When a neutral P-on-In antisite (next to 1 P and 4 Sb) in In2PSb (P-1) (36-atom cell, from the pure elements) is calculated with GAM (remark: doubtful: it includes the strain energy of another functional's geometry), the ΔE_f is 0.0 eV. When the (110) surface of CrRh2Te4 (C2/m) (11.3 Å film) is calculated with HISS (remark: doubtful: this k-mesh is coarse for a metal), the WF is 5.2 eV. We ran r²SCAN on a (100) film of Pt4NiCu5 (about 13 Å thick (on the ordered crystal's own axes), with Co for the outermost Cu) and found that its electronic DOS in a window of about ±0.2 eV centered on the Fermi energy is 0.565 states/eV per atom, its spin polarization ratio near the Fermi energy is -44.50 % and its largest local spin magnetic moment μ_spin is 2.254 μB. When the (110) surface of TiW3 (Fm-3m) (4.4 Å film) is calculated with PBEsol, the electronic DOS in a window of about ±0.2 eV centered on the Fermi energy is 1.101 states/eV per atom. We ran HSE06 on the monoclinic Ti₂Te₃ (100) surface (C2/m) (film thickness 12.0 Å) (remark: doubtful) and found that its computed minimum direct band gap is 0.525 eV. We ran PBEsol+DMFT on trigonal TaNbW₄ (P-3m1) and found that its maximum PM-phase persistent d-shell moment is 0.057 μB, its maximum equal-time d-shell moment is 1.700 μB and its mass enhancement m*/m is 1.015. When tetragonal boron antimonide (P4₂/mnm) is calculated with PET-OMat-S (machine-learned potential), the V/N is 19 Å^3/atom. We ran rVV10 on a two-dimensional (2D) nanosheet of trigonal IrNi₃Se₈ (P-3m1) (3-layer slab) and found that its WF is 5.3 eV.